Simulation summary

Formula	Symmetry	Case	Functional	Remark	Result	lab value
CdHg5Te6	P31m, no. 157	-	AM05	doubtful: it includes the strain energy of another functional's geometry	formation energy -0.2 eV/atom	-
SrFe2TiO6	P4/mmm, no. 123	-	GGA-PBEsol	doubtful	net magnetic moment 0.4 μB/atom	-
A15 Nb3Ge	Pm-3n, no. 223	-	GGA-PBE	-	density 8.489 g/cm³; mean distance to the nearest neighbour 2.657 Å; lattice constant a 5.161 Å; mean distance from the Ge site to its 12 nearest neighbours 2.885 Å	density 8.47 g/cm³ (β-W type, X-ray density), a = 5.166 Å (β-W)
Sr2CuO3	Immm	on the lattice of Ca2CuO3	GGA-PBE	-	density of states within about 0.2 eV of the Fermi level 0.110 states/eV per atom	-
ordered MgSn0.5Si0.5O3	R3, no. 146	+1.5% biaxial strain in the (0001) plane	GGA-PBE	-	calculated smallest direct gap 3.241 eV	-
Nb2TiTaO8	Pmmm, no. 47	-	PET-OMat-S (machine-learned potential)	-	shear modulus (Hill average) 103.0 GPa; Young's modulus (Hill average) 265.5 GPa	-
ordered Hf0.5Ti0.5NiSn	Pmn21, no. 31	-	GGA-PBE	-	lowest optical phonon at the zone centre (negative if imaginary) 80.83 cm⁻¹	-
ordered MoS0.5Se1.5	P-3m1, no. 164	P-3m1 order with 5% unlike pairs	rev-vdW-DF2	doubtful: it includes the strain energy of another functional's geometry	formation energy -0.7 eV/atom	-